formula, symmetry, system, method, remark, result
polar orthorhombic (Pca21) ZrO₂ with Yb on 6.25% of the cation sites and compensating vacancies on 1.56% of the O sites, -, "stress-free, one quasi-random Zr30Yb2O63 cell, single domain, axis 1 the long one and 3 along the polarization as counted from fluorite", LDA, not checked against measurements, piezoelectric coefficient e33 -1.57 C m⁻²; piezoelectric coefficient e31 -0.72 C m⁻²; piezoelectric coefficient e32 -1.58 C m⁻²; piezoelectric coefficient e15 -0.08 C m⁻²; piezoelectric coefficient e24 0.77 C m⁻²
gaseous ethyldimethylamine (NEtMe2), -, "C atom (bonded to 3 H and N; one of 2 alike), isolated molecule", HSE06 ΔSCF on r2SCAN+rVV10 geometries, -, "EB(C 1s) (E_vac = 0, calibrated to one experimental line) 291.17 eV; C 1s binding energy shift relative to C bonded to 4 H in gas-phase CH₄ 0.33 eV"
HfSiO₄ with an amorphous structure, -, "one H2 molecule, at one cell's lowest site, centred 2.63 Å from the nearest atom of the undisturbed glass, closest contact H to O 2.26 Å, at rest", r2SCAN+rVV10, a learned potential made the glass, "highest harmonic eigenfrequency of the guest with the glass immobilised 4270 cm-1; guest harm. vib. freq. (2nd highest, glass fixed) 570 cm-1; 3rd highest harmonic frequency from the guest-only partial Hessian 390 cm-1; 4th highest harmonic frequency of the guest (host atoms fixed) 320 cm-1; 5th highest harmonic frequency of the guest (host atoms fixed) 250 cm-1; 6th highest harmonic frequency of the guest (host atoms fixed) 190 cm-1"
gas-phase dissociative electron attachment e⁻ + Ru(EtCp)(CO)2 → Ru(EtCp)(CO)⁻ + CO, -, -, PBE0-D3(BJ)//ωB97X-D3(BJ), not checked against measurements, thermodynamic threshold energy at 0 K 1.26 eV
hydroxylated (101) face of α-cristobalite SiO₂ with 4.9 OH nm⁻² present as single silanols, -, "band of the Hf-Cl stretch of Cl bonded to Hf (one mode per cell) at the reacting site after the step O-HfCl3* + H2O → O-HfCl2(OH)* + HCl (earlier: HfCl4 binds at O-H and loses Cl as HCl), 1.6 nm² cell", PBEsol, "such values missed their lab check in r2SCAN+rVV10; the product may have lower forms; less sure, as it couples to atoms that were held", harmonic normal-mode frequency 370 cm-1
amorphous HfO2 on amorphous InGa3Zn2O8, -, O atom (bonded to 1 Zn at 2.06 Å and 3 Hf at 2.15 to 2.20 Å; 4.7 Å from the defect's centre; 2.6 Å into the amorphous HfO2 from the interface) at an O vacancy (charge +2; 5.8 Å into the amorphous HfO2 from the interface) in a stack, r2SCAN ΔSCF on HSE06 geometries, atoms' shifts narrowly missed their lab check; one small model of the interface; includes this model's interface dipole, O 1s binding energy shift relative to the average inside the defect-free amorphous InGa₃Zn₂O₈ 0.15 eV
bare monoclinic HfO2(001), -, "ordered monolayer of the amine C10H6F17N (R-NH2 → RNH2*, R = 1H,1H,2H,2H-perfluorodecyl), 2.53 molecules per nm², 2 per cell", BEEF-vdW on rev-vdW-DF2 geometries, this kind of calculation missed its lab check; such changes were mostly too negative; includes a rearrangement of the surface, "surface-dipole contribution to the work function change on coating (vacuum-level step, no band bending) -0.74 eV"
loss of I⁻ from CCl₂I₂ on gas-phase electron attachment to leave neutral CCl₂I, -, -, CCSD(T)//ωB97X-D3(BJ), not checked against measurements, thermodynamic threshold energy at 0 K -1.33 eV
gaseous Hf(MeCp)2Me(OMe), -, name: methoxo(methyl)bis(methylcyclopentadienyl)hafnium, ωB97M-V//ωB97X-D3(BJ), not checked against measurements; more diffuse functions might bind the anion more; the ion is at best metastable, electron affinity E(optimized neutral) − E(optimized anion) -0.37 eV; first VDE of the corresponding monoanion 0.06 eV
AbA-BcB-CaC-AbA stacked 4-layer MoSe₂, -, "sites lettered from the bottom, anions in capitals", LDA, not checked against measurements, VB edge position relative to E_vac on the upper side -5.272 eV; conduction band minimum relative to the top vacuum level -4.445 eV
"amorphous Si2N2O with 1.7 NH2, 3.4 OH and 3.4 NH per nm²", -, "(dimethylamino)trimethylsilane adsorbed, 1.18 nm² cell", ωB97M-V//r2SCAN+rVV10, not checked against measurements; one patch of a glass that a learned potential made; the slab has a lower form, energy change on adsorption of the intact molecule (negative if bound) -0.83 eV
amorphous indium gallium oxide with an atomic In:Ga ratio of 1:1, -, "In atom (neighbours O at 2.12, 2.12, 2.14 and 2.27 Å; H at 1.78 and 2.34 Å; nearest metal Ga at 3.07 Å; 1.78 Å from the defect) at an O vacancy holding two H (charge 0; as two H on metals; the missing O was bonded to 2 In and 1 Ga; nearest metals Ga at 1.9 Å, In at 2.1 Å, In at 2.2 Å, Ga at 3.6 Å and In at 3.7 Å)", LAK ΔSCF on r2SCAN geometries, not checked against measurements; a learned potential made the glass, In 3d core-level binding energy shift relative to the In average in the defect-free film -0.14 eV
(0001) surface of 4H-SiC with every top-layer Si atom terminated by a single OH, -, "adsorbed product of the step O-H* + SiMe3(NMe2) → O-SiMe3* + HNMe2, coverage 1.02 per nm²", r2SCAN on r2SCAN+rVV10 geometries, an idealized termination; the product may have lower forms, "vacuum level (VL) shift due to the adsorbate, referenced to the adsorbate-free surface -0.22 eV"
amorphous InGaZnO4 (cooled at 3 K/ps), -, "O atom (bonded to 3 In and 1 Zn at 2.13 to 2.20 Å), defect-free, quenched sample 5", LAK on r2SCAN geometries, such values missed their lab check; a learned potential made the glass, electric quadrupole coupling constant C_Q of the O-17 nucleus -2.60 MHz
2H-tungsten(IV) selenide, "P6₃/mmc, hexagonal", P in an interstitial position (Pᵢ), DD-RSH-CAM, a lower state may be missing; this method missed its lab check on levels, "E_ZPL (electron capture, initial charge 0) 1.10 eV; dFC (electron capture, initial charge state 0) 0.08 eV; peak emission energy Eem for electron capture at charge 0 (if radiative) 1.03 eV; emission FWHM at 300 K for electron capture in charge state 0 0.15 eV"
the gas-phase oxidative addition Co(CO)3 + SiH2Cl2 → CoH(SiHCl2)(CO)3, -, -, collision-limit rate theory on PBE0-D3(BJ)//ωB97X-D3(BJ), "the same calculation in ωB97M-V missed its lab check on rates; no saddle was found, and the real rate may be far lower; may be far slower at low pressure; a second search found a slower path, over a saddle; the bond is only partly broken in the product", upper-bound log₁₀[k∞(100 °C)/(cm³ molec⁻¹ s⁻¹)] -9.5; upper-bound log₁₀[k∞(200 °C)/(cm³ molec⁻¹ s⁻¹)] -9.5; upper-bound log₁₀[k∞(300 °C)/(cm³ molec⁻¹ s⁻¹)] -9.5; upper-bound log₁₀[k∞(400 °C)/(cm³ molec⁻¹ s⁻¹)] -9.8
reaction Al(CH3CH(CH2)CH3)3(g) + Ni(PF3)4(g) → NiAl(s) + 3 CH3C(CH2)CH3(g) + 4 PF3(g) + 3/2 H2(g), -, -, optB88-vdW//rev-vdW-DF2, "this method missed its lab check, putting depositions too far uphill", E_elec(products) − E_elec(reactants) 2.81 eV; Gibbs free energy change at 200 °C for gaseous reactants and products each at 1 bar -2.57 eV; Gibbs free energy change at 300 °C for gaseous reactants and products each at 1 bar -3.55 eV; Gibbs free energy change at 400 °C for gaseous reactants and products each at 1 bar -4.52 eV
gas-phase reaction CoHI → Co + HI, -, -, ωB97M-V, not checked against measurements; spin-orbit coupling is treated only roughly, "Δ‡H at 298 K (one step) 216.4 kJ/mol; one-step activation free energy at 298 K and 1 bar 213 kJ/mol; one-step activation free energy at 500 K and 1 bar 213 kJ/mol; one-step activation free energy at 700 K and 1 bar 213 kJ/mol; Δ‡S (one step, 298 K, 1 bar) 10 J/(mol K)"
niobium trialuminide (Al₃Nb), "I4/mmm, tetragonal", "0.2 at.% excess Al, D022 structure", r2SCAN + transition-state theory with r2SCAN vibrations, this method missed its lab check on diffusion in compounds; leaves out a mechanism that could be faster; a lower path may exist, "Arrhenius activation energy of the basal-plane mass-transport diffusion coefficient of Nb (not the tracer coefficient) at 300 °C 4.62 eV; lg(D⊥c/(cm²/s)) of Nb, net-transport non-tracer diffusivity, T = 100 °C -64.3; lg(D⊥c/(cm²/s)) of Nb, net-transport non-tracer diffusivity, T = 300 °C -42.5; lg(D⊥c/(cm²/s)) of Nb, net-transport non-tracer diffusivity, T = 400 °C -36.4; pre-exponential factor of the net-transport (non-tracer) diffusion coefficient of Nb in the basal plane 0.01 cm²/s; basal-plane activation volume ΔV* of the net-transport diffusion coefficient of Nb (not the tracer coefficient) 0.21 atomic volumes"
ditantalum silicide (Ta₂Si), "I4/mcm, tetragonal", off-center C on the Ta site, RPBE + defect scattering theory, not checked against measurements; spin-orbit coupling would change it, Tr(Δρ0)/(3c) (c → 0) 65.6 μΩ cm per at.%
the gas-phase reaction ZnEt2 + NH3 → ZnEt(NH2) + C2H6, -, -, PBE0-D3(BJ), not checked against measurements, enthalpy change of the reaction at 298 K -46.2 kJ/mol; ΔS_rxn at 298 K and 1 bar 7 J/(mol K)
orthorhombic lead(II) zirconate, -, "Sn substituting for Pb (Sn_Pb), on the 4g site with 4 O neighbours at a mean 2.50 Å", HSE06, -, "shortest Sn–O separation, defect charge +2 1.97 angstrom; Sn off-site displacement, q = +2 0.54 angstrom; shortest Sn–O separation, defect charge 0 2.19 angstrom; Sn off-site displacement, q = 0 0.21 angstrom; shortest Sn–O separation, defect charge -2 2.18 angstrom; Sn off-site displacement, q = -2 0.26 angstrom"
Si (Fd-3m) with In on 1.85% of the Si sites (9.2×10²⁰ cm⁻³), -, "periodic array of neutral dopants, at the undoped r2SCAN lattice, no spin-orbit coupling", HSE06 on r2SCAN geometries, not checked against measurements; its carriers are neither clearly free nor bound, host-core-aligned shift of the conduction band minimum (CBM) with doping 0.056 eV; spectral weight retained by the conduction band edge 97 %; atom-projected weight of In at the conduction band edge EC 2.1 %
amorphous In-Ga-Zn-O (In:Ga:Zn = 4:2:3), -, "O atom (bonded to 2 In, 1 Ga and 1 Zn at 1.88 to 2.43 Å), defect-free, quenched sample 2", r²SCAN, "such values missed their lab check; a learned potential made the glass; the sign means little, as η is near 1", electric quadrupole coupling constant C_Q of the O-17 nucleus 1.66 MHz; η (EFG) 0.95
SiGe (F-43m) with Al on 3.7% of the Si sites (8.7×10²⁰ cm⁻³), -, "ordered alloy, periodic array of neutral dopants, at the undoped r2SCAN lattice, no spin-orbit coupling", LAK on r2SCAN geometries, the same calculation in HSE06 missed its lab check, m*_opt (holes) 0.350 mₑ; intraband plasma frequency 1.85 eV
gas-phase reaction SiPh(NMe2)3 → Si(NMe2)3 + Ph, -, -, ωB97M(2)//PBE0-D3(BJ), not checked against measurements, reaction enthalpy for bond cleavage at 298 K 441.9 kJ/mol
lone Pt atom on free-standing graphene with a triangular tetravacancy (central C and its three neighbours missing) singly H-terminated at its 6 rim sites, -, -, r2SCAN+rVV10, this method missed its lab check, "E_ads at the most favorable site, referenced to the isolated atom, positive for binding 3.40 eV; energy at the most stable site relative to bulk Pt 2.71 eV; energy change from an adatom on the pristine sheet to the most stable site -1.65 eV"
solid Ga(C3H9Sb)Cl3 (C3H9Sb has SMILES [CH3][Sb]([CH3])[CH3]), -, "molecular crystal, space group Pnma, 4 formula units per primitive cell", rev-vdW-DF2, this method missed its lab check on differences between like compounds; this functional's sublimation energies depend on the pseudopotentials, electronic sublimation energy (no vibrational corrections) 124.0 kJ/mol; molar enthalpy of sublimation at T = 298 K 117.8 kJ/mol; ΔE (crystal → unrelaxed gas-phase molecules) 142.1 kJ/mol; energy of the gas-phase optimised molecule relative to the isolated molecule in its crystal conformation -18.2 kJ/mol
isolated W atom on a suspended pristine 1T-PtS₂ monolayer, -, "where it lands, in a periodic sheet of 48 atoms", r2SCAN+rVV10, -, highest occupied level relative to vacuum on the atom side -5.45 eV; lowest unoccupied molecular orbital (LUMO) energy with respect to the vacuum on the atom's side of the sheet -5.01 eV
Ru on S's site in free-standing monolayer 2H-WS2, -, -, r2SCAN+rVV10, not checked against measurements, formation energy when neutral (from hcp Ru and α-S) 4.90 eV
a free-standing (101) film of 6 cation layers cut from tetragonal (P42/nmc) Hf0.5Zr0.5O2, -, "indexed on a 3.6 × 3.6 × 5.2 Å cell, Hf and Zr in alternate planes, bare, doped with 2 Y for Hf and 1 O vacancy per 45 Å² cell, dopants in the middle layers", r2SCAN+rVV10, not checked against measurements; the doped film is only metastable; the k-mesh can miss a band edge, IE (higher-E_vac face) 7.15 eV; E_vac − E_VBM at the surface with the lower E_vac 6.66 eV; electron affinity Eea of the termination with the higher vacuum energy 3.03 eV; electron affinity of the surface with the lower vacuum level 2.54 eV; calculated Eg (counting any surface states) 4.1 eV
gaseous OsF6⁺, -, cation of: osmium hexafluoride, ωB97M-V//ωB97X-D3(BJ), -, ground state multiplicity M 2